First-principles data

Formula, Symmetry, System, Method, Remark, Result
one Hf atom on free-standing graphene with a divacancy rebuilt as three pentagons and three heptagons, -, "where it lands, in a periodic sheet of 70 atoms", r²SCAN+rVV10, -, Φ (atom side) 4.14 eV
W on Ir(110) in pseudomorphic registry, -, θ = 1 ML, r²SCAN+rVV10, -, E_vac − EF 4.31 eV; d_min between first-ML atoms and substrate Ir 2.60 Å; first-layer Bader charge per atom 0.75 e; magnitude of the topmost atomic layer's Hirshfeld magnetic moment per atom (spin only) 0.00 Bohr magnetons; first moment of the top layer's d-projected DOS relative to EF -0.25 eV
bare Ru(0001) surface, -, "inhibitor layer of trimethylamine (bound by NMe3 → C3H8N* + ½ H2), lateral cell area 1.57 nm², 0.6 molecules per square nanometre", r²SCAN+rVV10, -, work function φ 4.39 eV
Pd on Ta(100) in pseudomorphic registry, -, θ = 1 ML, r²SCAN+rVV10, -, E_vac − EF 4.49 eV; d_min between first-ML atoms and substrate Ta 2.73 Å; first-layer Bader charge per atom -0.80 e; magnitude of the topmost atomic layer's Hirshfeld magnetic moment per atom (spin only) 0.00 Bohr magnetons; first moment of the top layer's d-projected DOS relative to EF -2.89 eV
CH₂CHCH₂ overlayer on Mo(110), -, simulation cell of 1.12 nm² in the surface plane, rev-vdW-DF2, -, "work function of the adsorbate-covered surface at 3.6 per nm² 3.48 eV; mean net charge per adsorbate from Bader analysis, coverage 3.6 per nm² -0.94 e; work function of the adsorbate-covered surface at 4.5 per nm² 3.63 eV; mean net charge per adsorbate from Bader analysis, coverage 4.5 per nm² -0.84 e; work function of the adsorbate-covered surface at 5.3 per nm² 3.69 eV; mean net charge per adsorbate from Bader analysis, coverage 5.3 per nm² -0.84 e"
an adlayer of iPr-amd on Ni-terminated δ-Ni2Si(100) (axes b < a < c), -, "1.57 nm² cell, iPr-amd: N,N'-diisopropylacetamidinate", rev-vdW-DF2, "a forced packing, past saturation", "work function of the adsorbate-covered surface at 2.5 per nm² 3.31 eV; mean net charge per adsorbate from Bader analysis, coverage 2.5 per nm² -0.64 e"
MoP, P-6m2, "free-standing 0.92 nm diameter [10-10] nanowire, 26 atoms per repeat, as Mo13P13", RPBE on rescaled r²SCAN geometries, this method missed its lab check on elements' work functions, electron work function 4.20 eV
N(CH₃)₂ adsorbed on Si/Ti-terminated Ti₅Si₃(0001), -, simulation cell of 1.44 nm² in the surface plane, rev-vdW-DF2, the surface itself rearranges, "work function of the adsorbate-covered surface at 4.9 per nm² 3.32 eV; mean net charge per adsorbate from Bader analysis, coverage 4.9 per nm² -0.54 e"
"O-covered Rh(100) at a coverage of 7.0 O atoms/nm², starting from the clean surface", -, lateral cell area of 1.15 nm², rev-vdW-DF2//r²SCAN+rVV10, r2SCAN+rVV10 missed its lab check on level shifts, E_vac − EF 5.86 eV; Δφ vs. the unmodified surface 0.48 eV
Os, P63/mmc, "free-standing 0.87 nm diameter [10-10] nanowire, 20 atoms per repeat", r²SCAN, "this method missed its lab check on elements' work functions; magnetic here, unlike the bulk, perhaps spuriously", electron work function 4.71 eV
"pseudomorphic Au on TiN(111), with a full layer of O in the places of the next N", -, 2 monolayers, r²SCAN+rVV10, an idealized termination, E_vac − EF 5.37 eV; d_min between first-ML atoms and substrate O 2.51 Å; first-layer Bader charge per atom 0.10 e; magnitude of the topmost atomic layer's Hirshfeld magnetic moment per atom (spin only) 0.00 Bohr magnetons; first moment of the top layer's d-projected DOS relative to EF -3.49 eV
atomic H adlayer on Si-terminated NiSi₂(111), -, simulation cell of 1.15 nm² in the surface plane, rev-vdW-DF2, -, "work function of the adsorbate-covered surface at 0.9 per nm² 4.75 eV; mean net charge per adsorbate from Bader analysis, coverage 0.9 per nm² -0.61 e; work function of the adsorbate-covered surface at 2.6 per nm² 4.77 eV; mean net charge per adsorbate from Bader analysis, coverage 2.6 per nm² -0.60 e; work function of the adsorbate-covered surface at 5.2 per nm² 4.86 eV; mean net charge per adsorbate from Bader analysis, coverage 5.2 per nm² -0.60 e"
MoSi₂, I4/mmm, "isolated 0.59 nm thick (101) slab, 6 atomic planes, both surfaces ending in Si 0.99 Å above the adjacent Mo plane as cut, ordered Cl overlayer adsorbed on the upper surface at a coverage of 7.4 atoms nm⁻²", r²SCAN, this method missed its lab check on elements' work functions, WF (avg. of top and bottom faces) 4.75 eV
CuAl₂, I4/mcm, "isolated 0.8 nm thick (100) slab, 8-atomic-layer slab with two Al-terminated surfaces, each cleaved 1.09 Å above the underlying Al layer, top side carrying an ordered F adlayer of 3.5 × 10¹⁴ atoms/cm²", RPBE on rescaled r²SCAN geometries, this method missed its lab check on elements' work functions, WF (avg. of top and bottom faces) 4.91 eV
NiSi, Pnma, "isolated 0.84 nm thick (001) slab, slab of 12 atomic layers cleaved to leave Si 0.59 Å above the underlying Ni plane on each face", PBEsol on rescaled r²SCAN geometries, this method missed its lab check on elements' work functions, electron work function 4.50 eV
Os on Rh(111) in pseudomorphic registry, -, θ = 1 ML, r²SCAN+rVV10, the slab's magnetism may be an artefact, E_vac − EF 5.64 eV; d_min between first-ML atoms and substrate Rh 2.62 Å; first-layer Bader charge per atom 0.00 e; magnitude of the topmost atomic layer's Hirshfeld magnetic moment per atom (spin only) 0.00 Bohr magnetons; first moment of the top layer's d-projected DOS relative to EF -1.75 eV
layer of adsorbed COD on the Cu(111) slab, -, "0.9 nm² cell, cod: 1,5-cyclooctadiene", rev-vdW-DF2, -, "work function of the adsorbate-covered surface at 1.1 per nm² 4.12 eV; mean net charge per adsorbate from Bader analysis, coverage 1.1 per nm² 0.01 e; work function of the adsorbate-covered surface at 2.2 per nm² 4.02 eV; mean net charge per adsorbate from Bader analysis, coverage 2.2 per nm² -0.01 e"
Ir, Fm-3m, "free-standing 0.68 nm thick (110) film, 5 atomic layers, with 9.5 N atoms/nm² adsorbed in an ordered layer on the top face", r²SCAN, this method missed its lab check on elements' work functions; the adsorbed layer is unstable against desorbing as molecules, WF (avg. of top and bottom faces) 5.07 eV
CoSi₂, Fm3̄m, "isolated 3.07 nm thick (111) slab, slab of 30 atomic layers cleaved to leave Si 0.77 Å above the underlying Co plane on each face", RPBE on rescaled r²SCAN geometries, this method missed its lab check on elements' work functions, electron work function 4.99 eV
pseudomorphic Ni on Cu(111), -, 2 monolayers, r²SCAN+rVV10, -, E_vac − EF 4.85 eV; d_min between first-ML atoms and substrate Cu 2.50 Å; first-layer Bader charge per atom 0.03 e; magnitude of the topmost atomic layer's Hirshfeld magnetic moment per atom (spin only) 0.83 Bohr magnetons; first moment of the top layer's d-projected DOS relative to EF -1.80 eV
"Cr/1T-TiS₂ monolayer with one upper-face S monovacancy (one Cr atom, no substrate)", -, "binding site reached from above, in-plane periodic sheet, 47 atoms per cell excluding the adatom", r²SCAN+rVV10, -, Φ (atom side) 5.26 eV
atomic Co overlayer on CoSi(100) with both Co and Si exposed, -, simulation cell of 1.17 nm² in the surface plane, rev-vdW-DF2, -, "work function of the adsorbate-covered surface at 0.9 per nm² 4.65 eV; mean net charge per adsorbate from Bader analysis, coverage 0.9 per nm² -0.26 e; work function of the adsorbate-covered surface at 20.5 per nm² 5.01 eV; mean net charge per adsorbate from Bader analysis, coverage 20.5 per nm² -0.06 e; work function of the adsorbate-covered surface at 23.0 per nm² 5.00 eV; mean net charge per adsorbate from Bader analysis, coverage 23.0 per nm² -0.05 e"
NO adsorbed on Al/Ir-terminated IrAl(110), -, simulation cell of 1.02 nm² in the surface plane, rev-vdW-DF2, at best metastable in rev-vdW-DF2, "work function of the adsorbate-covered surface at 13.7 per nm² 6.65 eV; mean net charge per adsorbate from Bader analysis, coverage 13.7 per nm² -0.57 e"
NH adlayer on Al-terminated Al₃Ti(110), -, simulation cell of 1.4 nm² in the surface plane, rev-vdW-DF2, "the surface itself rearranges; at best metastable in rev-vdW-DF2; may be far too high, as forms that rebuild the surface were set aside", work function of the adsorbate-covered surface at 15.0 per nm² 3.32 eV
"rearranged form of bare C54-TiSi2(001), after adsorbing 0.6 H per nm²", -, lateral cell area of 1.57 nm², r²SCAN+rVV10, -, E_vac − EF 4.44 eV; Δφ vs. the unmodified surface -0.06 eV
WC, P6̄m2, "freestanding [21̄1̄0]-oriented nanowire, 1.09 nm in diameter,, modeled as a periodic W₁₃C₁₃ cell of 26 atoms", RPBE on rescaled r²SCAN geometries, this method missed its lab check on elements' work functions, electron work function 4.46 eV
Ta on Rh(110) in pseudomorphic registry, -, θ = 1 ML, r²SCAN+rVV10, the slab's magnetism may be an artefact, E_vac − EF 4.07 eV; d_min between first-ML atoms and substrate Rh 2.63 Å; first-layer Bader charge per atom 0.89 e; magnitude of the topmost atomic layer's Hirshfeld magnetic moment per atom (spin only) 0.67 Bohr magnetons; first moment of the top layer's d-projected DOS relative to EF 0.53 eV
"F-covered Al(111) at a coverage of 7.3 F atoms/nm², starting from the clean surface", -, lateral cell area of 0.83 nm², rev-vdW-DF2//r²SCAN+rVV10, "a rebuilt layer, which a real surface needn't reach; r2SCAN+rVV10 missed its lab check on level shifts", E_vac − EF 4.84 eV; Δφ vs. the unmodified surface 0.60 eV
adlayer of chd on Ru/Si-terminated CsCl-type RuSi(110), -, "1.7 nm² cell, chd: 1,3-cyclohexadiene", rev-vdW-DF2, -, "work function of the adsorbate-covered surface at 0.6 per nm² 4.54 eV; mean net charge per adsorbate from Bader analysis, coverage 0.6 per nm² -0.17 e; work function of the adsorbate-covered surface at 1.2 per nm² 4.12 eV; mean net charge per adsorbate from Bader analysis, coverage 1.2 per nm² -0.23 e; work function of the adsorbate-covered surface at 1.8 per nm² 3.76 eV; mean net charge per adsorbate from Bader analysis, coverage 1.8 per nm² -0.27 e"
Ni on V(110) in pseudomorphic registry, -, 2 ML coverage, r²SCAN+rVV10, the slab's magnetism may be an artefact, E_vac − EF 4.56 eV; d_min between first-ML atoms and substrate V 2.42 Å; first-layer Bader charge per atom -0.38 e; magnitude of the topmost atomic layer's Hirshfeld magnetic moment per atom (spin only) 0.99 Bohr magnetons; first moment of the top layer's d-projected DOS relative to EF -1.87 eV
Co on Ag(111) in pseudomorphic registry, -, 2 ML coverage, r²SCAN+rVV10, -, E_vac − EF 4.19 eV; d_min between first-ML atoms and substrate Ag 2.74 Å; first-layer Bader charge per atom 0.10 e; magnitude of the topmost atomic layer's Hirshfeld magnetic moment per atom (spin only) 2.12 Bohr magnetons; first moment of the top layer's d-projected DOS relative to EF -2.05 eV
CH₃O adsorbed on N/Ti-terminated TiN(100), -, simulation cell of 1.07 nm² in the surface plane, rev-vdW-DF2, -, "work function of the adsorbate-covered surface at 0.9 per nm² 3.33 eV; mean net charge per adsorbate from Bader analysis, coverage 0.9 per nm² -0.58 e; work function of the adsorbate-covered surface at 1.9 per nm² 3.42 eV; mean net charge per adsorbate from Bader analysis, coverage 1.9 per nm² -0.56 e; work function of the adsorbate-covered surface at 3.7 per nm² 3.55 eV; mean net charge per adsorbate from Bader analysis, coverage 3.7 per nm² -0.55 e"